Simulation summary

SiOCH, modeled as methylated amorphous SiO₂ with 2.8 Si-CH₃ and 1.4 OH per nm², reaction O-H* + hexyne → O-(hexyne·H)* (hexyne = 3-hexyne), 1.45 nm² cell / rev-vdW-DF2//r²SCAN+rVV10 (remark: r2SCAN+rVV10 missed its lab check on barriers; one patch of a glass that a learned potential made; the slab may have a lower form) / energy barrier with respect to the adsorbed state 1.90 eV / energy of the transition state with respect to the separated reactants 1.18 eV
2×1-reconstructed Si(100) surface with each dimer atom capped by a single hydrogen atom, reaction Si-H* + AlMe2(OiPr) → Si-Me* + AlHMe(OiPr) (ligand's swap with surface hydrogen), 1.18 nm² cell / r²SCAN+rVV10 (remark: not checked against measurements) / ΔE‡ relative to the adsorbed reactants 1.02 eV / barrier height measured from the separated reactants 0.47 eV / reverse barrier from the adsorbed products 0.81 eV / overall barrier height including desorption, max(E_j − E_i) over all states i and later states j 1.02 eV